the second intermediate in the aqueous cleavage of the Si-N bond of Si(NHSiH3)(OH)2-NHSiH3 (a cluster model of silicon nitride) by HF with H3O⁺, 3 further explicit waters, etchant at 1 mol/L, its parts already together, associative path; at this point: adduct
functional: ωB97M-V/SMD//B3LYP-D4
Wiberg bond order (WBO) of the new silicon–fluorine bond: 0.48